SevenNet-0+D3(BJ) (machine-learned potential) run on BaN2Zr [I-42d, no. 122] finished: volume = 20 Å³ per atom
DFT (r2SCAN) run on CdS3Zn2 [I-4m2, no. 119], +1.5% (001) biaxial strain finished: electron effective mass = 0.18 electron masses
DFT (LDA) run on BiLaNi [F-43m, no. 216] (remark: without LO-TO splitting) finished: highest zone-center phonon = 149 cm⁻¹
AK13 run on As4BC4Li [P-43m, no. 215] finished: hole mass (harmonic mean over directions) = 3.652 m_e
DFT (PBEsol) run on CsRbAl2S4 [C2], -3% uniaxial strain along [010] (remark: without LO-TO splitting) finished: highest zone-center phonon = 519 cm⁻¹
WC run on Al4CuW [I4/mmm, no. 139] finished: volume = 18 Å³ per atom
SOGGA run on CaMn2NAs [Cmcm] finished: largest spin moment on one atom = 2.019 μB
DFT (LDA) run on Ga2HfZn [P4/mmm, no. 123] finished: density of states within about 0.2 eV of the Fermi level = 0.298 states/eV per atom, mean Fermi velocity = 7.868 10⁵ m/s, shear modulus (Hill average) = 74.92 GPa, Young's modulus (Hill average) = 187.8 GPa, elastic constant C11 = 216.8 GPa, elastic constant C12 = 76.43 GPa